Calculated properties

At the HSE06+D3(BJ) level, In4TeSe2S (Cm) shows a V/N of 29 Å^3/atom.
At the GGA-PBEsol level, Na2HgTe2 (#11) shows a mean density of states in a window of roughly ±0.2 eV centred on E_F of 0.283 states/eV per atom.
According to revTPSS, Lu2AsBi (#166) (using the La2AsBi cell parameters) has a mean density of states in a window of roughly ±0.2 eV centred on E_F of 0.173 states/eV per atom and an average Fermi velocity of 5.232 10⁵ m/s.
At the rVV10 level, Ag2HfBr6 (#162) shows an elastic stiffness coefficient c44 of 3.42 GPa, a maximum phonon frequency at Γ (simulation cell) of 183.0 cm-1 and a Poisson's ratio (Voigt–Reuss–Hill average) of 0.357.
At the SevenNet-l3i5 (machine-learned potential) level, TiAg2Ga (#194) shows a V/N of 18 Å^3/atom.
At the BLYP level, Nb2Mn3Sn (#166) shows a theoretical energy band gap of 0.0 eV.
At the GGA-PBEsol level, InSnSb (#186) (uniaxial ε_[0001] = +2.4%, ε_⊥ = 0) shows a theoretical energy band gap of 0.0 eV.
According to GGA-PBEsol, InGa3P3Sb (#6) ([010]–[100] shear strain: +2.25%) has a lowest zone-center optical phonon frequency (negative if imaginary) of 42.88 cm-1.
At the r²SCAN level, K2CaCdSb2 (#115) (uniaxial ε_[100] = +2.4%, ε_⊥ = 0) shows a lowest zone-center optical phonon frequency (negative if imaginary) of 70.09 cm-1.
At the r²SCAN level, Mg4Al3GaAs4O4 (P1) shows a m_e* of 0.23 mₑ.
According to r²SCAN, BeO (#176) (at 6 GPa) has a ΔV/V_0 of -3.141 %.
At the HSE06+D3(BJ) level, Y2S2BrI (#25) (remark: doubtful) shows a directionally averaged hole effective mass (harmonic mean) of 0.565 mₑ.
According to r²SCAN, CdYAl (#194) has a mean density of states in a window of roughly ±0.2 eV centred on E_F of 0.612 states/eV per atom.
According to rev-vdW-DF2, 1T-HfSe2 (#164) has a V/N of 25 Å^3/atom.
At the MACE-MPA-0 (machine-learned potential) level, CsK2TlCl4 (#10) (+2.4% biaxial strain parallel to (001)) shows a V/N of 37 Å^3/atom.
According to GGA-PBEsol, LiCu6In (P-6m2) has a V/N of 13 Å^3/atom.